Calculated properties

We ran HSE06 ΔSCF on r2SCAN geometries on an O atom (of a hydroxyl; neighbours Zn at 1.97 Å (which has 4 O), In at 2.19 Å (5 O), In at 2.43 Å (4 O); H at 0.981 Å; 0.98 Å from the defect) at interstitial H (charge -1; as a hydroxyl; nearest metals Zn at 2.4 Å, In at 2.5 Å, In at 2.5 Å, In at 2.6 Å and Ga at 2.9 Å) in a-InGaZnO4 at a low density of 5.53 g/cm³ (remark: a learned potential made the glass; it may ionize in a larger cell; metals trap two of the electrons, and in HSE06 such forms are almost never as stable as charge +1; without the cell's charged background, about 0.2 eV higher per unit of positive charge) and found that its core-level O 1s binding-energy shift (relative to its element's mean in the defect-free film) is 1.31 eV.